transition-state theory on r2SCAN+rVV10 predicts that bis(cyclopentadienyl)dimethylhafnium adsorbed on a full inhibitor layer of aniline (bound by aniline → C6H6N* + ½ H2; 5.4 per nm²), less one molecule per cell, on bare Cu(111) (1.48 nm² cell, gas at 10 Pa) (remark: not checked against measurements; with estimated vibrations) has a log₁₀ of the equilibrium fractional surface coverage of the undissociated molecule at 250 °C, reactions excluded of -9.4.
transition-state theory on optB88-vdW//r2SCAN+rVV10 predicts that bis(ethylcyclopentadienyl)ruthenium adsorbed on a full inhibitor layer of aniline (bound by aniline → C6H6N* + ½ H2; 2.7 per nm²), less one molecule per cell, on bare W(110) (1.48 nm² cell, gas at 10 Pa) (remark: not checked against measurements; with estimated vibrations) has a log₁₀ of the equilibrium fractional surface coverage of the undissociated molecule at 250 °C, reactions excluded of -3.8.
transition-state theory on HSE06-D3(BJ)//r2SCAN+rVV10 gives MoO2Cl2 adsorbed on Ge(100)-(2×1) with two H per dimer, one on each dimer atom (1.28 nm² supercell, gas pressure 10 Pa) (remark: not checked against measurements) a log₁₀ of the equilibrium fractional surface coverage of the undissociated molecule at 250 °C, reactions excluded of -6.8.
transition-state theory on optB88-vdW//r2SCAN+rVV10 gives RuO4 adsorbed on a full inhibitor layer of octylphosphonic acid (bound by OctPO3H2 → PC8H18O3* + ½ H2; 5.7 per nm²), less one molecule per cell, on clean Ru(0001) surface (1.57 nm² supercell, gas pressure 10 Pa) (remark: not checked against measurements; the adsorbed precursor is ionized, so this holds only at about one per cell; the reference layer relaxed to a lower form; with estimated vibrations) a log₁₀ of the equilibrium fractional surface coverage of the undissociated molecule at 250 °C, reactions excluded of 0.0.